| formula | theory | remark | result |
|---|---|---|---|
| single Rh adatom at a close-packed step on the Ag(100) surface | transition-state theory on r2SCAN+rVV10 | this method missed its lab check on barriers; the adatom is metastable, as it's lower once it enters or rearranges the surface | rate per path of hopping along the step's foot (25 °C) 7900 s⁻¹; rate per path of hopping along the step's foot (100 °C) 440000 s⁻¹; rate per path of hopping along the step's foot (250 °C) 4.4e+07 s⁻¹; rate per path of hopping along the step's foot (400 °C) 5.6e+08 s⁻¹ |
| one Nb adatom at the A step of Os(0001), the step with a square microfacet | transition-state theory on RPBE with r2SCAN+rVV10's prefactor | the same calculation in r2SCAN+rVV10 missed its lab check on barriers | rate per path of hopping along the step's foot (25 °C) 4.1e-06 s⁻¹; rate per path of hopping along the step's foot (100 °C) 0.017 s⁻¹; rate per path of hopping along the step's foot (250 °C) 240 s⁻¹; rate per path of hopping along the step's foot (400 °C) 46000 s⁻¹ |
| single Pd adatom at a close-packed step on the Nb(110) surface | transition-state theory on PBEsol | the same calculation in r2SCAN+rVV10 missed its lab check on barriers | rate per path of hopping along the step's foot (25 °C) 36000 s⁻¹; rate per path of hopping along the step's foot (100 °C) 1.3e+06 s⁻¹; rate per path of hopping along the step's foot (250 °C) 7.9e+07 s⁻¹; rate per path of hopping along the step's foot (400 °C) 7.6e+08 s⁻¹ |
| a single In adatom at a close-packed step of Cu(100) | transition-state theory on RPBE with r2SCAN+rVV10's prefactor | the same calculation in r2SCAN+rVV10 missed its lab check on barriers | rate per path of hopping along the step's foot (25 °C) 1.7e+10 s⁻¹; rate per path of hopping along the step's foot (100 °C) 4.4e+10 s⁻¹ |
| a single Al adatom at a B step (with a triangular microfacet) of Pd(111) | transition-state theory on r2SCAN+rVV10 with PBEsol's prefactor | this method missed its lab check on barriers; the adatom is metastable, as it's lower once it enters or rearranges the surface; the slab's magnetism may be an artefact | rate per path of hopping along the step's foot (25 °C) 1e+07 s⁻¹; rate per path of hopping along the step's foot (100 °C) 1.3e+08 s⁻¹; rate per path of hopping along the step's foot (250 °C) 2.5e+09 s⁻¹; rate per path of hopping along the step's foot (400 °C) 1.2e+10 s⁻¹ |
| single Nb adatom at a close-packed step on the Ta(110) surface | transition-state theory on r2SCAN+rVV10 with PBEsol's prefactor | this method missed its lab check on barriers; the program warned about an electronic state; the slab's magnetism may be an artefact | rate per path of hopping along the step's foot (25 °C) 47000 s⁻¹; rate per path of hopping along the step's foot (100 °C) 1.7e+06 s⁻¹; rate per path of hopping along the step's foot (250 °C) 9.8e+07 s⁻¹; rate per path of hopping along the step's foot (400 °C) 9.3e+08 s⁻¹ |
| single bismuth adatom at the B-type step edge, with its triangular microfacet, on titanium (0001) | transition-state theory on PBEsol | the same calculation in r2SCAN+rVV10 missed its lab check on barriers; only a scale, as the barrier is under 3 kT | rate per path of hopping along the step's foot (100 °C) 9.3e+10 s⁻¹; rate per path of hopping along the step's foot (250 °C) 2e+11 s⁻¹; rate per path of hopping along the step's foot (400 °C) 3.2e+11 s⁻¹ |
| single hafnium adatom at the B-type step edge, with its triangular microfacet, on platinum (111) | transition-state theory on PBEsol | the same calculation in r2SCAN+rVV10 missed its lab check on barriers; the adatom is metastable, as it's lower once it enters or rearranges the surface | rate per path of hopping along the step's foot (25 °C) 13 s⁻¹; rate per path of hopping along the step's foot (100 °C) 2200 s⁻¹; rate per path of hopping along the step's foot (250 °C) 770000 s⁻¹; rate per path of hopping along the step's foot (400 °C) 2e+07 s⁻¹ |
| a single Sn adatom at a close-packed step of Au(100) | transition-state theory on RPBE with r2SCAN+rVV10's prefactor | the same calculation in r2SCAN+rVV10 missed its lab check on barriers | rate per path of hopping along the step's foot (25 °C) 5.5e+06 s⁻¹; rate per path of hopping along the step's foot (100 °C) 7.5e+07 s⁻¹; rate per path of hopping along the step's foot (250 °C) 1.5e+09 s⁻¹; rate per path of hopping along the step's foot (400 °C) 7.8e+09 s⁻¹ |
| a single Nb adatom at a B step (with a triangular microfacet) of Rh(111) | transition-state theory on r2SCAN+rVV10 with PBEsol's prefactor | this method missed its lab check on barriers; the adatom is metastable, as it's lower once it enters or rearranges the surface; the slab's magnetism may be an artefact | rate per path of hopping along the step's foot (25 °C) 97000 s⁻¹; rate per path of hopping along the step's foot (100 °C) 2.7e+06 s⁻¹; rate per path of hopping along the step's foot (250 °C) 1.2e+08 s⁻¹; rate per path of hopping along the step's foot (400 °C) 9.6e+08 s⁻¹ |